Calculated properties

crystal & symmetry & system & functional & remark & result \\
\hline
Sc2SbS & R-3m & - & LDA & without LO-TO splitting & highest zone-center phonon 324 cm⁻¹ \\
trigonal S$_{8}$Sn$_{2}$TiV & P$\bar{3}$m1, no. 164 & (0001) in-plane biaxial strain of -3.6%, no out-of-plane cell relaxation & LDA & - & magnetic moment 0.08 μB per atom \\
triclinic KO$_{4}$Se & P$\bar{1}$, no. 2 & - & RS-DDH & - & computed smallest direct gap 7.527 eV \\
cubic O$_{6}$Pb$_{2}$SnTi & Fm$\bar{3}$m, no. 225 & - & PBEsol & without LO-TO splitting & highest zone-center phonon 798 cm⁻¹ \\